* AuNSSi in C2/c, #15: r2SCAN+rVV10 magnetic moment 0.00 Bohr magnetons per atom
* AgAuH2O2 in Pca2_1, #29: r2SCAN+rVV10 magnetic moment 0.00 Bohr magnetons per atom
* Be5O24Si6Zn7 in P1, #1: HSE06 magnetic moment 0.00 Bohr magnetons per atom
* CsCuGeS4 in P4_2/mnm, #136: r2SCAN magnetic moment 0.00 Bohr magnetons per atom
* ordered LaBeGe0.5Si0.5 in Imm2, #44: r2SCAN (remark: the magnetic order is undecided) magnetic moment 0.23 Bohr magnetons per atom
* InSnV6 in Pm-3, #200: r2SCAN magnetic moment 0.00 Bohr magnetons per atom
* CrO4SeSn in P-1, #2: r2SCAN+U+rVV10 magnetic moment 0.00 Bohr magnetons per atom
* AlIn2MnO6 in P-6m2, #187: r2SCAN (remark: the magnetic order is undecided) magnetic moment 0.00 Bohr magnetons per atom
* C2InTi2 in I4/mmm, #139: r2SCAN magnetic moment 0.00 Bohr magnetons per atom
* Mn3Ni in P4/mmm, #123: r2SCAN magnetic moment 1.20 Bohr magnetons per atom
* AlMoN4Y in Cmcm, #63: r2SCAN magnetic moment 0.00 Bohr magnetons per atom
* GeNbTe4Ti in P1, #1: r2SCAN+rVV10 magnetic moment 0.00 Bohr magnetons per atom
* Ca2In2N4Sr in Cmmm, #65: r2SCAN magnetic moment 0.00 Bohr magnetons per atom
* SrSiN2 in Cmce: SCAN magnetic moment 0.00 Bohr magnetons per atom
* CoHfPd2 in P4/mmm, #123: PBEsol magnetic moment 0.19 Bohr magnetons per atom
* KMn2P2 in I4/mmm, #139: r2SCAN magnetic moment 0.00 Bohr magnetons per atom
* MoS (molybdenum monosulfide) in C2/m, #12: r2SCAN+rVV10 magnetic moment 0.00 Bohr magnetons per atom
* F2NTa in Pmc2_1, #26: r2SCAN+rVV10 magnetic moment 0.00 Bohr magnetons per atom
* NaMgAlIrO6 in R3: r2SCAN+rVV10 (remark: the magnetic order is undecided) magnetic moment 0.00 Bohr magnetons per atom
* Cs2I6SnSr in P2_1/c, #14: r2SCAN+rVV10 magnetic moment 0.00 Bohr magnetons per atom
* BaC2 (barium carbide) in R-3m, #166: r2SCAN (remark: the magnetic order is undecided) magnetic moment 0.05 Bohr magnetons per atom
* Fe3O6PoSr2 in P4_2/mmc, #131: r2SCAN (remark: the magnetic order is undecided) magnetic moment 0.00 Bohr magnetons per atom
* BeHgO2 in P2_1, #4: r2SCAN+rVV10 magnetic moment 0.00 Bohr magnetons per atom
* O4PtSi in Imma, #74: r2SCAN magnetic moment 0.00 Bohr magnetons per atom
* ClCo2F3 in P4_2/m, #84: r2SCAN+U+rVV10 magnetic moment 0.00 Bohr magnetons per atom
* Co3Fe4Ni in Im-3m, #229: PBEsol magnetic moment 2.08 Bohr magnetons per atom
* BiSc3Te6 in Pm: r2SCAN+rVV10 magnetic moment 0.00 Bohr magnetons per atom
* Heusler Au2InSc: r2SCAN magnetic moment 0.00 Bohr magnetons per atom
* MnRu2Se5 in C2/m: r2SCAN+rVV10 (remark: the magnetic order is undecided) magnetic moment 0.38 Bohr magnetons per atom
* CoHfP in Pnma, #62: r2SCAN magnetic moment 0.00 Bohr magnetons per atom
* FeO7SbSr3 in I4mm, #107: r2SCAN+U magnetic moment 0.00 Bohr magnetons per atom
* CrP2Zn in P6_3/mmc, #194: r2SCAN magnetic moment 0.00 Bohr magnetons per atom